Calculated properties

InGaZnO4 (amorphous, quench rate = 3 K/ps), O atom (bonded to 1 Ga and 2 Zn; 2.75 Å from the defect) at interstitial H (charge -1; as a hydroxyl; nearest metals Ga at 2.4 Å, In at 2.4 Å, Zn at 2.4 Å, In at 2.7 Å and Ga at 3.4 Å) | r²SCAN (remark: not checked against measurements; a learned potential made the glass; metals trap two of the electrons, and in HSE06 such forms are almost never as stable as charge +1; includes a lasting rearrangement of the glass; without the cell's charged background, about 0.2 eV higher per unit of positive charge; with the core hole its sign may differ) | initial-state oxygen 1s core-electron binding energy minus its mean value in the film without defects -0.13 eV | change in the atom's initial-state O 1s binding energy on introducing the defect 0.17 eV